First-principles data

Compound & Symmetry & Case & Theory & Remark & Result \\
\hline
F⁻-induced Si–Si bond scission in the silicon model cluster Si(OH)₃–SiH₂OH in water & - & 3 further explicit waters, etchant at 1 mol/L, associative path & PBE0-D3(BJ)/SMD//B3LYP-D4 & this method missed its lab check; the change with temperature is unreliable; a lower path may exist & log10 of the Eyring rate per bond in s⁻¹ (80 °C, 1 mol/L of etchant) 1.9 \\
α-cristobalite SiO2(101) with 4.9 single silanols per nm² & - & Hf atom (in C6H17HfN2O; bonded to O and 2 N, and to 2 O of the surface) of the adsorbed product of the step O-Hf(NEtMe)3* + H2O → O-Hf(NEtMe)2(OH)* + HNEtMe (earlier: Hf(NEtMe)4 binds at O-H and loses NEtMe as HNEtMe), coverage 0.61 per nm² & PBEsol ΔSCF on r2SCAN+rVV10 geometries & not checked against measurements; the product may have lower forms; less sure for a transition metal in a compound & core-level Hf 4f7/2 binding-energy shift (relative to Hf bonded to 4 N in gaseous Hf(NEtMe)4) 0.97 eV \\
clean Ru(0001) & - & reaction [C7H5O]* + Hf(NMe2)4 → NMe2* + [C7H5O]Hf(NMe2)3* (Hf(NMe2)4 = tetrakis(dimethylamido)hafnium) at a full inhibitor layer of benzaldehyde (bound by benzaldehyde → C7H5O* + ½ H2; 2.5 per nm²), less one molecule per cell,, 1.57 nm² cell, gas at 10 Pa & transition-state theory on rev-vdW-DF2//r2SCAN+rVV10 & not checked against measurements; from a constrained structure, not a true saddle; the product can fall back, so it assumes a further step that takes 1 s; the true top may be higher; with estimated vibrations & log10 of the net rate per site in s⁻¹, ignoring competing reactions (150 °C) 0.3; log10 of the net rate per site in s⁻¹, ignoring competing reactions (250 °C) -3.6; log10 of the net rate per site in s⁻¹, ignoring competing reactions (350 °C) -6.2 \\
Al3Sc & Pm-3m & Zn on Sc's site & DFT-r2SCAN & - & Bader charge of Zn -0.40 e; magnetic moment of Zn 0.0 μB; relaxation volume -1.1 Å³; shortest Zn-Al distance 2.83 Å \\
gas-phase reaction MgCp2(PMe3) → MgCp2 + PMe3 & - & - & PBE0-D3(BJ) & not checked against measurements & bond dissociation enthalpy at 298 K 35.9 kJ/mol; reaction entropy at 298 K and 1 bar 145 J/(mol K) \\
H-terminated Si(100)-(2×1), one H per surface dimer atom & - & reaction Mo(MeCp)(CO)2(NO) → Mo(MeCp)(CO)(NO)* + CO (Mo(MeCp)(CO)2(NO) = dicarbonyl(methylcyclopentadienyl)(nitrosyl)molybdenum), 1.18 nm² cell & ωB97M-V//r2SCAN+rVV10 & r2SCAN+rVV10 missed its lab check on barriers & activation barrier (from the adsorbed state) 1.53 eV; transition-state energy (relative to the separated reactants) 0.82 eV \\
InGaZnO₄ (amorphous, low density, 5.24 g/cm³) & - & O atom (neighbours Ga at 1.94 Å (which has 5 O), Zn at 1.95 Å (4 O), In at 2.21 Å (5 O), In at 2.33 Å (4 O); 4.62 Å from the defect) at an O vacancy holding two H (charge +1; as one H on metal and a hydroxyl; the missing O was bonded to 1 In, 1 Ga and 1 Zn; nearest metals Ga at 1.7 Å, Zn at 2.0 Å, Zn at 2.9 Å, In at 3.0 Å and In at 3.6 Å) & DFT-r2SCAN & not checked against measurements; a learned potential made the glass & isotropic ¹⁷O hyperfine coupling -61.5 MHz; principal ¹⁷O hyperfine value (smallest in size) -53.0 MHz; principal ¹⁷O hyperfine value (middle in size) -53.1 MHz; principal ¹⁷O hyperfine value (largest in size) -78.5 MHz \\
isolated Mo⁰–Xe⁰ atom pair & - & lowest electronic state found & scalar-relativistic r2SCAN & - & highest occupied orbital energy (0.35 Å apart) -5.01 eV; highest occupied orbital energy (0.4 Å apart) -3.73 eV; highest occupied orbital energy (0.45 Å apart) -4.65 eV; highest occupied orbital energy (0.5 Å apart) -3.74 eV; highest occupied orbital energy (0.6 Å apart) -4.00 eV; highest occupied orbital energy (0.7 Å apart) -2.91 eV \\
an isolated pair of neutral Ti and I atoms & - & lowest electronic state found & scalar-relativistic r2SCAN & - & energy of the next electron configuration found above the lowest (1.6 Å apart) 0.04 eV; energy of the next electron configuration found above the lowest (1.8 Å apart) 0.06 eV; energy of the next electron configuration found above the lowest (2 Å apart) 0.03 eV; energy of the next electron configuration found above the lowest (2.2 Å apart) 0.02 eV; energy of the next electron configuration found above the lowest (2.4 Å apart) 0.02 eV \\
near-interfacial H_i defect in an a-SiO₂/a-InGaZnO₄ stack & - & 6.0 Å into the amorphous InGaZnO4 from interface 2, bonded to 1 O at charge +1, bonded to 1 In + 1 Zn at charge -1 & DFT-HSE06 & one site in one model & net spin moment (charge state +1) 0.00 μB; length of the H atom's shortest bond, to O (charge state +1) 0.970 Å; intrinsic atomic orbital (IAO) charge of the H atom (charge state +1) 0.36 e \\
Cu in place of one Al atom 2.1 Å below the Al/Ni-terminated NiAl(110) surface & - & - & RPBE on rescaled rev-vdW-DF2 geometries & the same calculation in rev-vdW-DF2 missed its lab check on pure metals & substitution energy (Cu taken from solid Cu, Al returned to solid Al) 1.21 eV; segregation energy (from the like site 4.2 Å deep, negative if this site is favored) 0.16 eV \\
gas-phase reaction WOCl4 + H2 → W(O)HCl3 + HCl & - & - & transition-state theory on r2SCAN-D4//PBE0-D3(BJ) & not checked against measurements & log10 of the rate per molecule in s⁻¹ under 100 Pa of the co-reactant (200 °C) -12.0; log10 of the rate per molecule in s⁻¹ under 100 Pa of the co-reactant (300 °C) -9.2; log10 of the rate per molecule in s⁻¹ under 100 Pa of the co-reactant (400 °C) -7.2 \\
bare Co(0001) & - & ordered monolayer of the amine C8H19N (R-NH2 → RNH2*, R = octyl), 3.81 molecules per nm², 1 per cell & optB88-vdW on rev-vdW-DF2 geometries & not checked against measurements; noisy by about 0.05 eV & work function of the uncoated surface 5.23 eV \\
wurtzite GaN & P63mc & Tc on Ga's site, net spin 2 μB at charge +2 and 1 μB at charge +1 & r2SCAN + one-dimensional multiphonon theory with HSE06 coupling & such values missed their lab check badly, and real capture can be far faster & direct multiphonon capture cross-section at 300 K (hole capture at charge +1) 1.9e-21 cm² \\
amorphous In-Zn oxide (In:Zn = 1:3) & - & In atom (bonded to 6 O; 3.66 Å from the defect) at an O vacancy (charge +2; the missing O was bonded to 4 Zn; nearest metals Zn at 2.4 Å, Zn at 2.5 Å, Zn at 2.6 Å, Zn at 2.6 Å and Zn at 3.3 Å) & DFT-r2SCAN & not checked against measurements; a learned potential made the glass; includes a lasting rearrangement of the glass; without the cell's charged background, about 0.2 eV higher per unit of positive charge; with the core hole its sign may differ & initial-state In 1s binding-energy shift (relative to its element's mean in the defect-free film) 0.03 eV; initial-state In 1s binding-energy shift (relative to the same atom without the defect) 0.22 eV \\
amorphous Ga₂O₃ & - & O atom (neighbours Ga at 1.82 Å (which has 3 O), Ga at 1.87 Å (5 O), Ga at 1.89 Å (5 O); 3.2 Å from the defect) at an O vacancy (charge +1; the missing O was bonded to 3 Ga; nearest metals Ga at 1.8 Å, Ga at 1.9 Å, Ga at 2.2 Å, Ga at 3.4 Å and Ga at 3.5 Å) & HSE06 on r2SCAN geometries & a learned potential made the glass; this form is never the stable one in HSE06 & net s spin on the atom (in its PAW sphere) 0.006 electrons; net p spin on the atom (in its PAW sphere) 0.036 electrons \\
amorphous HfO₂ with 6.7 OH groups/nm² & - & Cl atom (bonded to Hf of the surface) of reacted SiCl4 (split into Cl3Si (on O) and Cl (on Hf)), coverage 0.84 per nm² & PBEsol ΔSCF on r2SCAN+rVV10 geometries & its lab check passed, but had no case like this; one small patch, and a learned potential made the glass; other products may be lower & core-level Cl 2p3/2 binding energy (from the vacuum level of the adsorbate-free surface, calibrated to one measured line) 202.23 eV \\
wurtzite Al0.67Sc0.33N with Mg on 2.08% of the cation sites and O on 2.08% of the anion sites & - & stress-free, one quasi-random Al31Sc16MgN47O cell, uniform polarization reversal through the layered hexagonal structure & HSE06 on r2SCAN+rVV10 geometries & - & calculated band gap (at the transition state) 3.02 eV \\
gas-phase dissociation CF2ClCF2Cl⁻ (much stretched) → CF2Cl⁻ + CF2Cl & - & parent molecule: 1,2-dichlorotetrafluoroethane & ωB97M-V//ωB97X-D3(BJ) & not checked against measurements & dissociation energy at 0 K 2.48 eV \\
fluorinated monoclinic HfO2(-111), with 18.3 F per nm² & - & reaction Hf* + 4 F* + 2 Zn(C2H5)2(g) → Hf vacancy + HfF2(C2H5)2(g) + 2 ZnF(C2H5)(g) at a top Hf atom (originally bonded to already come out onto the surface, 6.3 Å from its site, and has 6 F), in a rebuilt form of the surface, 1.31 nm² cell & ωB97M-V//r2SCAN+rVV10 & r2SCAN+rVV10 missed its lab check on which materials etch; the surface has many rebuilt forms, and lower ones may exist; the surface is metastable, as it has a lower form & overall reaction energy per atom removed 5.17 eV \\
amorphous Si3N4 with 4.3 NH2 and 4.3 NH per nm² & - & reaction N-H* + MoO2Cl2 → N-MoO2Cl* + HCl at a full inhibitor layer of benzenethiol (bound by PhSH + NH2* → C6H5S* + NH3; 3.4 per nm²), less one molecule per cell,, 1.16 nm² cell, gas at 10 Pa & transition-state theory on ωB97M-V//r2SCAN+rVV10 & not checked against measurements; its edge-sharing tetrahedra may be unusually reactive; one patch of a glass that a learned potential made; the slab has a lower form; with estimated vibrations & Arrhenius activation energy of the reaction from the adsorbed state (400 °C) 1.50 eV; log10 of the rate constant of the reaction from the adsorbed state in s⁻¹ (400 °C) 2.0; log10 of the reaction probability per collision (400 °C) -7.5 \\
ZrO₂ in the antipolar Pbca structure with a cation-site Ge doping level of 9.38% & - & stress-free, one quasi-random Zr29Ge3O64 cell & HSE06 on r2SCAN+rVV10 geometries & not checked against measurements; the polar phase is strongly distorted & energy relative to the polar Pca21 phase 56.3 meV per formula unit \\
solid CaO & Fm-3m & etch reaction CaO(s) + 2 H(Me2amd)(g) → Ca(Me2amd)2(g) + H2O(g) (Me2amd = N,N'-dimethylacetamidinate) & ωB97M-V//r2SCAN+rVV10 & only r2SCAN+rVV10 has a lab check's verdict & overall reaction energy per atom removed 2.08 eV \\
cation-deficient wurtzite GaN with 4.17% of cation sites vacant to compensate Ti on 12.5% of cation sites & - & stress-free, one quasi-random Ga40Ti6N48 cell, single domain & DFT-r2SCAN & the same calculation in r2SCAN+rVV10 missed its lab check & piezoelectric constant d33 3.8 pm/V; piezoelectric constant d31 -1.5 pm/V; piezoelectric constant d15 -2.6 pm/V; piezoelectric constant d33,f of a clamped film (along c) 2.83 pm/V \\